Formula & Symmetry & Theory & Remark & Wavenumber of the most imaginary phonon mode [cm⁻¹] & Maximum phonon frequency [cm⁻¹] \\
\hline
MgMnSi4O10 & P4/ncc & r²SCAN+U & has imaginary modes & -89 & 1294 \\